Calculated properties

| crystal | symmetry | system | functional | result |
|---|---|---|---|---|
| SrPbSn | No. 194 | - | MACE-MPA-0 (machine-learned potential) | lowest optical phonon frequency at Γ (imaginary shown as negative) 25.53 cm^-1 |
| TiTaRu2 | No. 123 | - | DFT-PBEsol | lowest optical phonon frequency at Γ (imaginary shown as negative) 127.2 cm^-1 |
| Mg3CdZn2Te6 | P3m1 | - | MACE-MPA-0+D3(BJ) (machine-learned potential) | lowest optical phonon frequency at Γ (imaginary shown as negative) 18.60 cm^-1 |
| Sr2MnOsO6 | No. 123 | - | PET-OMat-S (machine-learned potential) | lowest optical phonon frequency at Γ (imaginary shown as negative) -119.1 cm^-1 |
| Zn2SSe | No. 115 | under uniaxial strain of -1.5% in the [100] direction, other dimensions fixed | SevenNet-l3i5 (machine-learned potential) | lowest optical phonon frequency at Γ (imaginary shown as negative) 77.23 cm^-1 |
| ZrSn3S8 | R-3m | - | DFT-PBE | lowest optical phonon frequency at Γ (imaginary shown as negative) -25.55 cm^-1 |
| hcp Cu | P63/mmc | - | GFN1-xTB (tight binding) | lowest optical phonon frequency at Γ (imaginary shown as negative) 66.56 cm^-1 |
| Na2CdSn | No. 194 | - | BLYP | lowest optical phonon frequency at Γ (imaginary shown as negative) 31.73 cm^-1 |
| Pd4PtGe | No. 187 | - | MACE-MPA-0 (machine-learned potential) | lowest optical phonon frequency at Γ (imaginary shown as negative) -35.61 cm^-1 |
| SnGeSe2 | No. 26 | - | DFT (LDA) | lowest optical phonon frequency at Γ (imaginary shown as negative) 34.66 cm^-1 |
| K4ZnP2 | No. 166 | - | DFT-PBEsol | lowest optical phonon frequency at Γ (imaginary shown as negative) 52.11 cm^-1 |
| GeSi3 | No. 160 | biaxially strained by +1.5% in the (0001) plane, cell otherwise fixed | GFN1-xTB (tight binding) | lowest optical phonon frequency at Γ (imaginary shown as negative) 81.75 cm^-1 |
| CaSc2ZrO6 | No. 14 | - | MACE-MPA-0 (machine-learned potential) | lowest optical phonon frequency at Γ (imaginary shown as negative) -88.48 cm^-1 |
| NbMnCoGa | No. 216 | - | SevenNet-l3i5 (machine-learned potential) | lowest optical phonon frequency at Γ (imaginary shown as negative) 40.64 cm^-1 |
| Mo2Se2TeS | - | sheet, +0.75% biaxial strain in its plane | CHGNet 0.3.0 (machine-learned potential) | lowest optical phonon frequency at Γ (imaginary shown as negative) 45.54 cm^-1 |
| In3GaN3As | No. 156 | under biaxial strain of -1% in the (11-20) plane | DFT-PBEsol | lowest optical phonon frequency at Γ (imaginary shown as negative) 25.33 cm^-1 |
| NbBi | No. 109 | - | DFT-PBE | lowest optical phonon frequency at Γ (imaginary shown as negative) 81.97 cm^-1 |
| GaAl3N4 | P-43m | - | DFT-PBEsol | lowest optical phonon frequency at Γ (imaginary shown as negative) 242.7 cm^-1; average electronic part of the relative permittivity 4.904 |
| B1 AgBr | - | under biaxial strain of -1% in the (111) plane | PET-MAD-S 1.6+D3(BJ) (machine-learned potential) | lowest optical phonon frequency at Γ (imaginary shown as negative) 83.79 cm^-1 |
| SiI4 | No. 215 | - | r²SCAN+D3(BJ) | lowest optical phonon frequency at Γ (imaginary shown as negative) 40.31 cm^-1 |
| Ge2Si3C3Sn2 | No. 160 | - | PET-OMat-S (machine-learned potential) | lowest optical phonon frequency at Γ (imaginary shown as negative) 56.81 cm^-1 |
| MoP | No. 187 | under biaxial strain of -2% in the (10-10) plane | DFT-PBE | lowest optical phonon frequency at Γ (imaginary shown as negative) 409.9 cm^-1 |
| Cd3ZnSe2Te2 | P3m1 | -4.5% uniaxial strain along [0001] | SevenNet-0 (machine-learned potential) | lowest optical phonon frequency at Γ (imaginary shown as negative) 23.28 cm^-1 |
| Pb2CuO2Br | No. 166 | - | PBE+U | lowest optical phonon frequency at Γ (imaginary shown as negative) 28.94 cm^-1 |
| L10 FePt | P4/mmm | - | DFT-PBEsol | lowest optical phonon frequency at Γ (imaginary shown as negative) 166.6 cm^-1 |
| IrAl2 | No. 123 | uniaxially strained by +1% along [110] | MACE-MPA-0 (machine-learned potential) | lowest optical phonon frequency at Γ (imaginary shown as negative) 159.9 cm^-1 |
| Li2MgPb | No. 225 | - | DFT-PBEsol | lowest optical phonon frequency at Γ (imaginary shown as negative) 143.3 cm^-1 |
| MoSeTe | No. 160 | under biaxial strain of +1.2% in the (0001) plane | PET-OMat-S+D3(BJ) (machine-learned potential) | lowest optical phonon frequency at Γ (imaginary shown as negative) 138.0 cm^-1 |
| cubic double perovskite Ba2YNbO6 | - | - | DFT-PBEsol | lowest optical phonon frequency at Γ (imaginary shown as negative) -90.23 cm^-1 |
| TiSi2O6 | No. 5 | - | DFT (r2SCAN) | lowest optical phonon frequency at Γ (imaginary shown as negative) 89.37 cm^-1; average electronic part of the relative permittivity 2.770; polarization-averaged long-wavelength refractive index 1.664 |
| HfZrSe4 | No. 12 | +2.25% shear, axes [010] and [001] | PBE+D3(BJ) | lowest optical phonon frequency at Γ (imaginary shown as negative) 58.71 cm^-1 |
| GaBP2 | No. 156 | under biaxial strain of -1.6% in the (0001) plane | DFT-PBEsol | lowest optical phonon frequency at Γ (imaginary shown as negative) 113.3 cm^-1 |